First-principles data

Task: estimate the MGGAC result for AlB2-type TiB2.
Answer: reflectivity at 589 nm 55.40 %, imaginary refractive index (589 nm) 3.335, index of refraction n for 193 nm light 1.994 and imaginary refractive index (193 nm) 1.817

Q: What does r2SCAN+rVV10 give for Y2Ni3SnGe4 in P-4m2 (on the lattice of Y2Ni3AlGe4)?
A: The electronic density of states near the Fermi level (within about 0.2 eV) is 0.294 states/eV per atom.

Q: What does DD-PBE0 give for XeF2 in I4/mmm (+0.75% uniaxial strain along [001])?
A: The calculated smallest valence-to-conduction band gap at the same k-point is 7.296 eV.

Task: estimate the DFT (PBEsol) result for SrCaIrRh3 in R3m (+3% biaxial strain in the (11-20) plane).
Answer: volume 18.6 Å³ per atom

Task: estimate the rev-vdW-DF2 result for MgSn2Zn3O6 in P4mm.
Answer: onset of the high-absorption region (α ≥ 10/μm) 2.438 eV, reflectivity at 589 nm 21.37 %, index of refraction n for 589 nm light 2.687, imaginary refractive index (589 nm) 0.271, index of refraction n for 193 nm light 1.696 and imaginary refractive index (193 nm) 1.323

Q: What does r2SCAN+rVV10 give for WOI3 in No. 12 (with the lattice vectors of WOBr3)?
A: The average nearest-neighbor distance is 2.343 Å and the first-shell ⟨d⟩ at the I site is 2.680 Å.

Q: What does RPA@r2SCAN give for Nb2SiSTe in No. 156?
A: The formation enthalpy is -0.58 eV/atom.

Task: estimate the r2SCAN+rVV10 result for CoAl7MoW2 in No. 8.
Answer: formation enthalpy -0.14 eV/atom

Q: What does DFT (PBEsol) give for Al in No. 206?
A: The frequency of the lowest Γ-point optical mode (negative values denote imaginary frequencies) is -133.5 cm-1.

Task: estimate the DFT (PBEsol) result for CoIr2W in No. 139 (↑↑↓↓).
Answer: calculated band gap 0.00 eV

Task: estimate the GW (G₀W₀@r2SCAN) result for ordered Si0.5Ge2.5N4 in No. 6 (strained +5.4% in shear between [001] and [010]).
Answer: calculated smallest valence-to-conduction band gap at the same k-point 4.589 eV

Q: What does optB86b-vdW+SOC give for UCo4Sn in F-43m?
A: The electronic density of states near the Fermi level (within about 0.2 eV) is 1.202 states/eV per atom.

Task: estimate the r2SCAN+D3(BJ) result for Sn5MgO6 in No. 99 ((001) biaxial strain, ε = -1%).
Answer: directional harmonic mean hole mass ⟨1/mh*⟩⁻¹ 1.226 m_e, strain energy Es 2.338 meV per atom and average in-plane stress (σxx + σyy)/2 (tensile > 0) -2.010 GPa

Task: estimate the DFT (PBEsol) result for Cs2Lu2Bi2S in I4/mmm (+0.8% uniaxial strain along [100]).
Answer: volume 36.6 Å³ per atom

Q: What does hybrid DFT (HSE06) give for Mo2PbSrO8 in No. 82 (uniaxial [001] strain of -1.6%)?
A: The calculated smallest valence-to-conduction band gap at the same k-point is 4.721 eV, the strain energy Es is 0.986 meV per atom and the tension-positive uniaxial stress is -1.200 GPa.

Task: estimate the DFT (PBEsol) result for SnV2Nb in No. 40.
Answer: frequency of the lowest Γ-point optical mode (negative values denote imaginary frequencies) 92.79 cm-1